DFT results

rev-vdW-DF2 run on cyclo[C(CH2CH3)(O)CHCHCHCH] surface species on nickel (111) finished: shortest bond from adsorbate O to surface Ni = 1.91 Å, shortest bond from adsorbate C to surface Ni = 1.98 Å, longest C-C bond length within the adsorbate = 1.54 Å, C-O bond length within the adsorbate = 1.45 Å